DFT results

[transition-state theory on rev-vdW-DF2//r2SCAN+rVV10] pristine Cu(111), bis(ethylcyclopentadienyl)ruthenium adsorbed on a full inhibitor layer of 1,2-ethanedithiol (bound by ethanedithiol → C2H5S2* + ½ H2; 6.1 per nm²), less one molecule per cell,, simulation cell cross-section 1.48 nm² (remark: not checked against measurements; the reference layer relaxed to a lower form; with estimated vibrations): Arrhenius activation energy of molecular desorption at 250 °C = 0.64 eV, log10 of the rate coefficient for molecular desorption in s⁻¹ at 150 °C = 10.6, log10 of the rate coefficient for molecular desorption in s⁻¹ at 250 °C = 12.1, log10 of the rate coefficient for molecular desorption in s⁻¹ at 350 °C = 13.1
[optB88-vdW//r2SCAN+rVV10] pristine Ru(0001), reaction Ta(NtBu)(NMe2)3 → C10H26N4Ta* + H* (by C-H scission; Ta(NtBu)(NMe2)3 = (tert-butylimido)tris(dimethylamido)tantalum) at a full inhibitor layer of butanethiol (bound by BuSH → C4H9S* + ½ H2; 5.7 per nm²), simulation cell cross-section 1.57 nm² (remark: not checked against measurements; a surface atom is drawn up, over an unknown barrier; from a constrained structure, not a true saddle): E_TS − E(separated reactants) = 4.41 eV, E_a from the adsorbed state = 5.39 eV, change in transition-state energy due to the inhibitor (inhibited − uninhibited, most favorable site on each) = 7.08 eV